Simulation summary

compound & symmetry & case & method & result \\
\hline
Li$_{2}$TaSbO$_{6}$ & R$\bar{3}$, #148 & $\mathrm{V_{Ta}}^{×}$ defect, 40 atoms per supercell & WC & total spin magnetic moment of the cell 5 μ_B; largest atomic spin magnetic moment 0.497 μ_B \\
SnSi$_{7}$C$_{4}$Ge$_{4}$ & P3m1, #156 & - & GFN1-xTB (tight binding) & compression modulus 109 GPa \\
CsAg$_{2}$Cl$_{2}$I & P2$_{1}$/m, #11 & - & DFT (PBEsol) & G$_{H}$ 3.96 GPa; E$_{VRH}$ 10.60 GPa; Voigt-Reuss-Hill Poisson ratio ν$_{VRH}$ 0.338; polycrystalline P-wave velocity 1.840 km s⁻¹; transverse wave speed c$_{T}$ in a polycrystalline solid 0.911 km s⁻¹; Θ$_{D}$ (elastic) 96.19 K \\
TiAl$_{4}$ & C2/m, #12 & (100) facet, d$_{slab}$ = 7.2 Å & DFT (PBE) & work function Φ 4.4 eV \\